## F at the Σ13 (431)[-111] symmetric tilt grain boundary in fcc Cu, area per solute atom of 0.98 nm²
RPBE results
remark: the same calculation in r2SCAN missed its lab check
lowest segregation energy, referenced to a substitutional site in bulk Cu (negative values favour segregation): -1.13 eV